Calculated properties

Calculations on B$_{5}$P$_{2}$AsSb$_{2}$ (P1) (P1 site ordering, fraction of unlike pairs = 44%) with PBEsol yield a formation energy of 0.02 eV atom⁻¹. With r2SCAN+D3(BJ), we obtain for Hf$_{4}$TiSSe$_{9}$ (Cm) a formation energy of -1.53 eV atom⁻¹. With PBEsol, we obtain for CuY$_{2}$PSe$_{2}$ (I$\bar{4}$m2) a formation energy of -1.01 eV atom⁻¹. With LDA, we obtain for CoNiAl (I4mm) (remark: doubtful: it includes the strain energy of another functional's geometry) a formation energy of -0.33 eV atom⁻¹. With BEEF-vdW, we obtain for Fe$_{5}$Ga (P$\bar{3}$m1) a formation energy of -0.09 eV atom⁻¹. Calculations on Sc$_{6}$Ag$_{2}$Ga$_{3}$Sn (I4mm) with r2SCAN-L (remark: doubtful: it includes the strain energy of another functional's geometry) yield a formation energy of -0.45 eV atom⁻¹. Calculations on PdSe (P63mc) with LDA yield a formation energy of -0.07 eV atom⁻¹. Calculations on InAl$_{3}$S$_{4}$ (P6$_{3}$mc) with r2SCAN+D3(BJ) yield a formation energy of -0.96 eV atom⁻¹.